{"compound": "BeAl2SiN4(110) slab", "space_group": "Pc", "method": "DFT-r2SCAN", "remark": "may be polar", "surface energy [J/m2]": 2.38}
{"compound": "CsNaTe(001) slab", "space_group": "P4/nmm", "method": "r2SCAN+rVV10", "surface energy [J/m2]": 0.18}
{"compound": "Bi2O2(SO3)", "space_group": "P1", "system": "(100) surface plane", "method": "DFT-r2SCAN", "surface energy [J/m2]": 0.47}
{"compound": "Ti3NbIn2C2(10-11) slab", "space_group": "P3m1", "method": "DFT-r2SCAN", "surface energy [J/m2]": 2.04}
{"compound": "K6Ti2O7(10-2) slab", "space_group": "P21/c", "method": "DFT-r2SCAN", "surface energy [J/m2]": 0.35}
{"compound": "Ba2CuScO4(110) slab", "space_group": "P4/mmm", "method": "DFT-r2SCAN", "surface energy [J/m2]": 0.91}
{"compound": "Sr3Ni4In4(310) slab", "space_group": "I-43m", "system": "no spin", "method": "DFT-r2SCAN", "surface energy [J/m2]": 0.95}
{"compound": "Mn6CoOs(001) slab", "space_group": "Cmmm", "method": "DFT-r2SCAN", "surface energy [J/m2]": 2.18}
{"compound": "TbFeO3(100) slab", "space_group": "Pnma", "method": "r2SCAN+U", "surface energy [J/m2]": 1.38}
{"compound": "La2InO2", "space_group": "I4/mmm", "system": "(001) surface", "method": "DFT-r2SCAN", "remark": "may be polar", "surface energy [J/m2]": 0.93}
{"compound": "pyrite-type MgTe2(201) slab", "method": "DFT-r2SCAN", "surface energy [J/m2]": 0.42}
{"compound": "Li2UCl6(0001) slab", "space_group": "P-31m", "method": "DFT-r2SCAN", "remark": "may be polar", "surface energy [J/m2]": 0.41}